Simulation summary

tetragonal chromium cobalt zinc carbide (CrCo2ZnC) (space group P4/mmm); r²SCAN; reflectivity (450 nm) 49 %; reflectivity (550 nm) 51 %; reflectivity (633 nm) 54 %; reflectivity (650 nm) 54 %